Computed values

Compound & Case & Functional & Remark & Result \\
\hline
Si(111), with one H on each top Si atom & etch step (*Si)SiF3 → *SiF + SiF2(g) (SiF2 leaving; once the site has reacted with 2 HF), 1.15 nm² cell & transition-state theory on HSE06-D3(BJ)//r2SCAN+rVV10 with a ωB97M-V cluster correction & r2SCAN+rVV10 missed its lab check on barriers & log10 of the rate constant of crossing the barrier in s⁻¹ (25 °C) -25.8; log10 of the rate constant of crossing the barrier in s⁻¹ (250 °C) -8.9; log10 of the rate constant of crossing the barrier in s⁻¹ (600 °C) 0.2 \\
Si(001)-(2×1):H surface, apart from the reacting sites & reaction SiCl4(g) → SiCl3* + Cl* (dissociative adsorption; SiCl3 goes to the Ge atom and Cl to the Si atom) at the two atoms of one dimer (bare Si and bare Ge), 2.36 nm² surface cell & transition-state theory on HSE06-D3(BJ)//r2SCAN+rVV10 & r2SCAN+rVV10 missed its lab check on barriers & log10 of the rate constant of crossing the barrier in s⁻¹ (from the adsorbed state, 800 °C) 10.3; log10 of the rate constant of crossing the barrier in s⁻¹ (from the adsorbed state, 1000 °C) 10.5 \\
non-crystalline SiO2 carrying 4.1 Si-CH3 moieties per nm² & etch step (*O)3Si(CH3) + HF(g) + NH3(g) → (*O)2SiF(CH3) + *OH + NH3(g) (HF breaking the Si-O back bond, with NH3 as the proton's relay), initial d(Si-O) = 1.62, 1.64, 1.67 Å and d(Si-C) = 1.85 Å at the reacting Si, 1.62 Å bond broken, cell area 1.45 nm² & transition-state theory on HSE06-D3(BJ)//r2SCAN+rVV10 with a CCSD(T) cluster correction & r2SCAN+rVV10 missed its lab check on barriers; may include the release of crowding strain; one patch of a glass that a learned potential made; one site of one small amorphous model; the products lie above the transition state & log10 of the rate constant of crossing the barrier in s⁻¹ (from the adsorbed state, 25 °C) -0.1; log10 of the rate constant of crossing the barrier in s⁻¹ (from the adsorbed state, 250 °C) 4.9; log10 of the rate constant of crossing the barrier in s⁻¹ (from the adsorbed state, 600 °C) 7.5 \\